Simulation summary

HSE06+D3(BJ) run on an S vacancy with added F near the interface of amorphous HfO2 on monolayer MoS2, 1.5 Å into the monolayer MoS2 from interface 1 (remark: one site in one model; one charge is only metastable; this method missed its lab check) finished: transition level above valence band of monolayer MoS2 (-1/-2) = 2.45 eV